Calculated properties

1. 1 ML pseudomorphic Pt/Ir(111): r²SCAN+rVV10 (remark: the added element's arrangement is assumed) d-band centre of top-layer Pt relative to the Fermi level -2.83 eV